Be2PdPt (P4/mmm) | r2SCAN | shear modulus 85 GPa | Young's modulus 223 GPa
Ag3Ge2P6Si3 (I-43m) | r2SCAN | shear modulus 44 GPa | Young's modulus 112 GPa
Ge2MoNb2 (P4/mbm) | r2SCAN | shear modulus 105 GPa | Young's modulus 267 GPa
Ru2Ta (Pnma) | r2SCAN | shear modulus 120 GPa | Young's modulus 314 GPa
GeMoSiV5 (Pmm2) | r2SCAN | shear modulus 100 GPa | Young's modulus 260 GPa
GeIn7O12 (R-3) | r2SCAN | shear modulus 60 GPa | Young's modulus 162 GPa
AlAsTeZn (Pmn21) | r2SCAN | shear modulus 34 GPa | Young's modulus 86 GPa
Al2Mo3N6 (P63/mcm) | r²SCAN+rVV10 | shear modulus 209 GPa | Young's modulus 505 GPa
GaIn2Mg5 (I4/mcm) | LDA | shear modulus 6 GPa | Young's modulus 18 GPa
Ag2MgSnO4 (C2/m) | r2SCAN | shear modulus 39 GPa | Young's modulus 107 GPa
Ta9MnFe10Sb10 (Pmm2) | r2SCAN | shear modulus 86 GPa | Young's modulus 220 GPa
ordered Cu3Ge0.5Si0.5 (Fm-3m) | r2SCAN | shear modulus 58 GPa | Young's modulus 154 GPa
Li2O2Ti (R3m) | r2SCAN | shear modulus 99 GPa | Young's modulus 232 GPa
O8TlV3 (P21/m) | r2SCAN | shear modulus 15 GPa | Young's modulus 39 GPa
BaLaO6ScZr (C2/m) | r2SCAN | shear modulus 87 GPa | Young's modulus 222 GPa
As4GeInNaSi (I-4) | r²SCAN+rVV10 | shear modulus 18 GPa | Young's modulus 48 GPa